First-principles data

## H interstitial in an amorphous In-W mixed oxide (In:W = 5:1 by moles of metal), averaged over sites
HSE06 results
remark: a learned potential made the glass; not checked against measurements
lowest barrier for a single proton hop to another O in the +1 charge state: 0.81 eV

## intact N2 molecule in the interstitial space of amorphous In–Ga–Zn oxide (In/Ga/Zn = 5/1/6), averaged over void-adjacent sites
HISS results
remark: a learned potential made the glass; not checked against measurements; a lower hop is often missed; one hop doesn't show how mobile it is
lowest single-hop diffusion barrier for N2 (q = 0): 1.79 eV

## O interstitial in amorphous In-Ga-Zn-O (In:Ga:Zn = 1:1:2), averaged over sites
HSE06 (relaxed in HSE06) results
remark: a learned potential made the glass; not checked against measurements; it may sooner change its charge at most sites; a lower hop is often missed
lowest single-hop barrier (charge 0, the O-O bond passes to another pair of O): 1.45 eV

## H interstitial in an amorphous In-Ga mixed oxide (In:Ga = 2:1 by moles of metal), avg. of 6 sites, 1 In + 2 Ga around the O of the OH group
HSE06 results
remark: a learned potential made the glass; not checked against measurements
lowest barrier for a single proton hop to another O in the +1 charge state: 0.67 eV

## H interstitial in an amorphous In-Mg mixed oxide (In:Mg = 5:1 by moles of metal), averaged over sites
HSE06 results
remark: a learned potential made the glass; not checked against measurements
lowest barrier for a single proton hop to another O in the +1 charge state: 0.63 eV